formula & space group & case & functional & result \\
\hline
KLaHfTiO6 & F-43m & at 3 GPa & SevenNet-l3i5 (machine-learned potential) & mean atomic volume 13 Å3/atom \\
ordered Si0.125Ge0.875 & #215 & -1.6% biaxial strain in the (111) plane & DFT (LDA) & E(ε) − E(0) 6.739 meV per atom; mean in-plane stress σ∥ (positive = tensile) -3.229 GPa \\
In & #139 & at 8 GPa & r2SCAN+rVV10 & ρ0λ within the basal plane 6.285 10⁻¹⁶ Ω m²; ρλ product along [001] 6.222 10⁻¹⁶ Ω m² \\
MnPtNiGa & #216 & - & MACE-MPA-0 (machine-learned potential) & lowest ω_opt(Γ) (< 0 if imaginary) 121.4 cm^-1 \\
ordered InTe0.75S0.25 & #65 & +1.6% biaxial strain in the (001) plane, other dimensions held & PET-MAD-S 1.6 (machine-learned potential) & E(ε) − E(0) 2.798 meV per atom; mean in-plane stress σ∥ (positive = tensile) 0.871 GPa \\
ordered Na0.5Li0.5NiO2 & #12 & - & DFT-PBE & mean atomic volume 10 Å3/atom \\
ordered Si3.5Ge0.5C3 & #160 & at 8 GPa & DFT (LDA) & mean atomic volume 11 Å3/atom \\
MnSnTi2O6 & #146 & - & PET-OMat-S (machine-learned potential) & mean atomic volume 12 Å3/atom \\